Simulation summary

cluster of 6 Mn atoms on a WS2 monolayer, putative global minimum, unreacted with the surface / r2SCAN+rVV10 (remark: this method missed its lab check; rests on an intact structure that is metastable against reacting with the surface) / energy to split into adsorbed clusters of 4 and 2 atoms 2.23 eV
cluster of 6 Co atoms on the bare RuO2(110) surface, putative global minimum, unreacted with the surface / PBEsol (remark: the same calculation in r2SCAN+rVV10 missed its lab check; rests on an intact structure that is metastable against reacting with the surface; the slab's magnetism may be an artefact) / energy to split into adsorbed clusters of 4 and 2 atoms 1.19 eV / energy to split into adsorbed clusters of 3 and 3 atoms 1.13 eV
Ta cluster with 6 atoms on Ir(111), putative global minimum, unreacted with the surface / PBEsol (remark: the same calculation in r2SCAN+rVV10 missed its lab check; a larger cell may hold a lower, longer shape; rests on an intact structure that is metastable against reacting with the surface) / energy to split into adsorbed clusters of 4 and 2 atoms 0.62 eV
cluster of 6 Fe atoms on a WSe2 monolayer, putative global minimum, unreacted with the surface / rev-vdW-DF2 (remark: the same calculation in r2SCAN+rVV10 missed its lab check; a much lower form may have been missed; rests on an intact structure that is metastable against reacting with the surface) / energy to split into adsorbed clusters of 4 and 2 atoms 2.96 eV
W_6/O-TiN(111) (full O layer on the next N sites), putative global minimum, unreacted with the surface / RPBE (remark: the same calculation in r2SCAN+rVV10 missed its lab check; rests on an intact structure that is metastable against reacting with the surface; an idealized termination) / energy to split into adsorbed clusters of 4 and 2 atoms 3.80 eV / energy to split into adsorbed clusters of 3 and 3 atoms 3.88 eV
6-atom molybdenum cluster supported on bare β-Mo2N(001), putative global minimum, unreacted with the surface / PBEsol (remark: the same calculation in r2SCAN+rVV10 missed its lab check; rests on an intact structure that is metastable against reacting with the surface) / energy to split into adsorbed clusters of 4 and 2 atoms 1.61 eV / energy to split into adsorbed clusters of 3 and 3 atoms 2.12 eV
Ru cluster of 6 atoms on the Si(111) surface, each top Si site bearing a single CH3, putative global minimum, unreacted with the surface / HSE06+D3(BJ)//r2SCAN+rVV10 (remark: the same calculation in r2SCAN+rVV10 missed its lab check; a much lower form may have been missed; rests on an intact structure that is metastable against reacting with the surface; the program warned about an electronic state) / energy to split into adsorbed clusters of 4 and 2 atoms 4.92 eV
6-atom iridium cluster supported on β-Si3N4(10-10) bearing 4.5 NH2 and 4.5 NH per square nanometre, putative global minimum, unreacted with the surface / r2SCAN+rVV10 (remark: this method missed its lab check; may include a change of the surface itself; an atom lies within the surface; rests on an intact structure that is metastable against reacting with the surface) / energy to split into adsorbed clusters of 4 and 2 atoms 3.94 eV / energy to split into adsorbed clusters of 3 and 3 atoms 3.78 eV